[ωB97X-D3(BJ)] gas-phase ligand-exchange TS for SiH3N(CH3)2 + SnCl4 → SiH2ClN(CH3)2 + SnHCl3, singlet path: d(Sn–H) of the forming bond = 1.83 Å, Mayer's bond order for the nascent tin-hydrogen bond = 0.50